Simulation summary

According to r²SCAN, ordered Hf<sub>0.25</sub>Zr<sub>0.75</sub>P in P-3m1, No. 164 (+2.25% shear deformation between [11-20] and [1-100]) has a density of states within about 0.4 eV of the Fermi energy of 0.295 states/eV per atom, a strain energy E<sub>s</sub> of 1.946 meV per atom and a σ<sub>shear</sub> of 1.495 GPa.
At the OFR2 level, chromium tungsten nitride (CrWN<sub>2</sub>) in Cm, No. 8 shows a density of states within about 0.4 eV of the Fermi energy of 0.404 states/eV per atom and a largest atomic spin magnetic moment of 2.564 Bohr magnetons.
According to GGA-PBEsol, intermetallic Ba<sub>2</sub>Ir<sub>2</sub>Al<sub>7</sub>Ga in P2/m, No. 10 has a density of states within about 0.4 eV of the Fermi energy of 0.349 states/eV per atom, a Voigt–Reuss–Hill shear modulus of 39.50 GPa, a modulus of elasticity (Hill average) of 97.70 GPa, a Hill-averaged Poisson ratio of 0.237, a polycrystalline longitudinal sound velocity of 4.329 km/s and a transverse wave speed c<sub>T</sub> in a polycrystalline solid of 2.542 km/s.
According to GGA-PBEsol, intermetallic Ti<sub>2</sub>Ta<sub>2</sub>CoAl<sub>7</sub> in Imm2, No. 44 (-0.5% isotropic strain within the (001) plane) has a density of states within about 0.4 eV of the Fermi energy of 0.590 states/eV per atom, a spin polarisation near the Fermi level of -1.98 %, a largest atomic spin magnetic moment of 0.447 Bohr magnetons, a strain energy E<sub>s</sub> of 0.608 meV per atom and an average in-plane stress (tensile positive) of -1.235 GPa.
At the BEEF-vdW level, ordered Ru<sub>2</sub>Si<sub>0.5</sub>Ge<sub>0.5</sub> in Pmc2<sub>1</sub>, No. 26 shows a density of states within about 0.4 eV of the Fermi energy of 0.904 states/eV per atom.
According to HSE12s, Ba<sub>3</sub>Mg<sub>6</sub>Pt<sub>3</sub>Ag<sub>2</sub>Au in Fmm2, No. 42 ((010) plane strained biaxially by +3%, remaining dimensions unchanged) (remark: doubtful: the average over energy may be far from the value at the Fermi level itself, and can even change the other way) has a density of states within about 0.4 eV of the Fermi energy of 0.392 states/eV per atom.
At the SCAN+rVV10 level, neptunium diantimonide in Cmce, No. 64 shows a density of states within about 0.4 eV of the Fermi energy of 2.358 states/eV per atom, a spin polarisation near the Fermi level of 87.87 % and a largest atomic spin magnetic moment of 3.851 Bohr magnetons. Measurements on it find an ordered moment of 1.9 μB (LaSb2 type, for Np).
According to r²SCAN+rVV10, niobium platinum selenide (NbPt<sub>4</sub>Se<sub>10</sub>) in C2/m, No. 12 has a density of states within about 0.4 eV of the Fermi energy of 0.347 states/eV per atom.